DFT results

* Rb2PdPt in P21/m, (101) surface: DFT (r2SCAN) E_surf 0.29 J m-2
* (0001)-oriented Hf₂LuRe₆ surface in R3̄m, no. 166: DFT (r2SCAN) E_surf 2.83 J m-2